Simulation summary

crystal	space group	theory	remark	net magnetic moment μ [μ_B/atom]
half-Heusler BiPtSc	-	r2SCAN	-	0.0
Pt3BaSi	P4mm, no. 99	r2SCAN	-	0.0
MgKAs	P4/nmm, no. 129	r2SCAN	-	0.0
Ag2Sr	Imma, no. 74	OFR2	-	0.0
TaRu2Ba3O9	P63/mmc, no. 194	r2SCAN	the magnetic order is undecided	0.1
InZn2AgTe4	I-42m, no. 121	HSE06+D3	-	0.0
Sn2InBrCl4	I4/mcm, no. 140	r2SCAN	-	0.0
IrRu3Nd2B4	P-4m2, no. 115	r2SCAN	4f moments left out	0.0